Calculations on RbPt3B2 [P6/mmm] with r²SCAN yield a shear modulus of 59 GPa and a Young's modulus of 160 GPa. With r²SCAN+rVV10, we obtain for orthorhombic PbTl2Br4 [Pbam, orthorhombic] a shear modulus of 7 GPa and a Young's modulus of 18.8 GPa. With r²SCAN, we obtain for cubic VCuO3 [Im-3, cubic] a shear modulus of 110 GPa and a Young's modulus of 287 GPa. With r²SCAN, we obtain for cubic PdAs2 [Pa-3, cubic] a shear modulus of 65 GPa and a Young's modulus of 166 GPa.